Relaxed structures from a DFT study of a free-standing (011) film of 8 cation layers cut from polar orthorhombic (Pca21) Hf0.5Zr0.5O2; polar axis c, Hf and Zr in alternate planes, with 3 H2O taken up on each face and 1 × (H⁺ taken off on the positive face and H⁺ added on the negative face) per 37 Å² cell

They can include metastable forms, forms that only their symmetry keeps from distorting, and reference structures, such as a clean host or a free molecule. Many lattices were held, and may come from another functional. Learned potentials proposed many of the starting structures, and made any amorphous part.

A film (12 H, 8 Hf, 38 O and 8 Zr atoms), relaxed in r2SCAN+rVV10:
66
Lattice="5.2481 0 0 0.0182 7.1418 0 0 0 31.7" pbc="T T F"
H 5.051 3.395 6.982
O 5.209 3.906 7.777
H 4.767 5.437 7.779
O 4.466 6.361 8.047
H 3.472 6.364 8.163
H 2.328 0.533 8.527
O 1.968 6.792 8.67
H 2.748 4.533 9.051
O 4.018 1.598 9.497
Hf 0.212 0.1 9.746
O 1.323 1.911 9.774
Zr 5.185 3.358 9.751
O 3.188 4.31 9.88
O 0.631 5.184 10.368
Hf 2.802 1.694 11.25
O 3.948 6.924 11.25
Zr 2.384 5.398 11.535
O 1.309 0.162 11.595
O 4.493 2.817 11.708
O 1.854 3.345 12.115
O 3.83 5.154 13.095
Zr 5.019 7.054 13.153
Hf 0.154 3.588 13.335
O 3.222 1.031 13.351
O 1.217 5.462 13.374
O 0.599 1.581 13.968
O 3.981 3.377 14.887
Hf 2.769 5.227 14.948
Zr 2.422 1.767 15.052
O 1.365 3.663 15.165
O 4.511 6.413 15.176
O 1.898 6.906 15.7
O 3.812 1.573 16.669
Zr 5.041 3.434 16.762
Hf 0.142 7.14 16.848
O 1.188 1.848 16.961
O 3.248 4.611 16.951
O 0.622 5.15 17.477
O 3.975 6.923 18.415
Hf 2.739 1.652 18.506
Zr 2.4 5.307 18.642
O 1.337 0.056 18.734
O 4.48 2.84 18.778
O 1.855 3.325 19.269
Zr 5.037 6.998 20.248
O 3.815 5.159 20.257
O 3.247 1.017 20.479
Hf 0.082 3.512 20.53
O 1.158 5.379 20.571
O 0.609 1.526 21.036
O 3.851 3.295 21.951
Hf 2.723 5.069 22.037
Zr 2.417 1.766 22.15
O 1.358 3.556 22.348
O 4.432 6.409 22.367
H 0.836 6.686 22.766
O 1.803 6.852 22.779
H 4.234 7.085 23.049
H 0.338 3.47 23.754
O 3.432 1.414 23.942
O 3.067 4.827 24.244
H 3.022 0.772 24.533
H 4.61 2.549 24.509
H 3.915 4.284 24.454
O 5.144 3.374 24.628
H 2.341 4.4 24.718

A film (12 H, 8 Hf, 38 O and 8 Zr atoms), relaxed in r2SCAN+rVV10:
66
Lattice="5.2481 0 0 0.0182 7.1418 0 0 0 31.5" pbc="T T F"
H 0.346 3.435 7.002
H 4.442 5.671 7.529
O 0.289 4.057 7.731
H 1.27 5.633 7.675
O 1.502 6.574 7.866
H 2.517 6.629 7.873
O 4.06 6.388 8.063
H 3.438 5.051 8.999
O 4.051 1.708 9.323
Hf 0.094 0.112 9.442
O 1.364 1.776 9.424
Zr 0.094 3.357 9.684
O 3.322 4.395 9.728
O 0.661 5.287 10.127
Hf 2.778 1.684 10.969
O 3.899 6.944 10.992
Zr 2.362 5.422 11.308
O 1.27 0.193 11.357
O 4.418 2.8 11.569
O 1.691 3.355 11.657
O 3.818 5.153 12.874
Zr 5.008 7.07 12.901
O 3.198 1.013 13.135
Hf 0.126 3.592 13.133
O 1.209 5.448 13.151
O 0.596 1.582 13.743
O 3.971 3.373 14.672
Hf 2.766 5.232 14.728
Zr 2.416 1.745 14.837
O 1.37 3.652 14.933
O 4.508 6.417 14.949
O 1.891 6.898 15.491
O 3.804 1.568 16.455
Zr 5.035 3.426 16.545
Hf 0.13 7.131 16.627
O 1.177 1.841 16.744
O 3.244 4.61 16.73
O 0.616 5.141 17.254
O 3.968 6.916 18.197
Hf 2.73 1.645 18.289
Zr 2.394 5.301 18.421
O 1.331 0.048 18.516
O 4.471 2.838 18.559
O 1.847 3.318 19.049
O 3.807 5.152 20.038
Zr 5.031 6.99 20.029
O 3.241 1.012 20.261
Hf 0.075 3.506 20.312
O 1.15 5.372 20.353
O 0.602 1.52 20.816
O 3.843 3.288 21.732
Hf 2.715 5.062 21.819
Zr 2.41 1.759 21.932
O 1.35 3.549 22.131
O 4.425 6.402 22.148
H 0.829 6.679 22.547
O 1.796 6.846 22.559
H 4.226 7.078 22.83
H 0.33 3.463 23.538
O 3.423 1.408 23.725
O 3.06 4.82 24.025
H 3.907 4.278 24.236
H 3.013 0.764 24.314
H 4.602 2.541 24.292
O 5.136 3.366 24.412
H 2.334 4.394 24.498

A film (12 H, 8 Hf, 38 O and 8 Zr atoms), relaxed in r2SCAN+rVV10:
66
Lattice="5.2481 0 0 0.0182 7.1418 0 0 0 31.7" pbc="T T F"
H 0.261 3.542 6.999
O 0.055 4.015 7.805
H 4.603 5.514 7.809
O 4.343 6.421 8.128
H 1.644 5.666 8.323
H 3.338 6.468 8.272
O 1.826 6.581 8.585
H 3.211 1.54 8.686
O 3.901 1.598 9.358
Hf 0.237 0.1 9.775
O 1.244 1.895 9.759
Zr 5.095 3.485 9.783
O 3.22 4.179 10.057
O 0.597 5.185 10.466
O 3.953 6.959 11.198
Hf 2.736 1.734 11.318
Zr 2.455 5.339 11.485
O 1.336 0.158 11.574
O 4.595 2.594 11.709
O 1.887 3.307 12.229
O 3.859 5.118 13.051
Zr 5.028 7.042 13.125
Hf 0.137 3.562 13.341
O 3.187 0.975 13.351
O 1.223 5.452 13.362
O 0.573 1.54 14.002
O 3.949 3.354 14.864
Hf 2.749 5.213 14.915
Zr 2.401 1.744 15.052
O 4.498 6.38 15.149
O 1.331 3.647 15.153
O 1.89 6.875 15.708
O 3.794 1.551 16.655
Zr 5.017 3.414 16.749
Hf 0.121 7.113 16.827
O 1.167 1.826 16.948
O 3.22 4.584 16.927
O 0.594 5.126 17.469
O 3.955 6.9 18.397
Hf 2.718 1.628 18.493
Zr 2.382 5.284 18.622
O 1.317 0.033 18.717
O 4.458 2.82 18.762
O 1.835 3.302 19.254
O 3.795 5.137 20.24
Zr 5.018 6.974 20.23
O 3.227 0.994 20.464
Hf 0.063 3.491 20.514
O 1.139 5.357 20.555
O 0.589 1.504 21.018
O 3.83 3.273 21.934
Hf 2.703 5.047 22.021
Zr 2.397 1.744 22.135
O 1.337 3.534 22.333
O 4.412 6.387 22.351
H 0.816 6.664 22.75
O 1.783 6.831 22.763
H 4.214 7.062 23.033
H 0.316 3.449 23.74
O 3.409 1.394 23.928
O 3.046 4.806 24.228
H 3.894 4.264 24.439
H 3.001 0.751 24.518
H 4.588 2.528 24.495
O 5.122 3.353 24.614
H 2.32 4.38 24.701
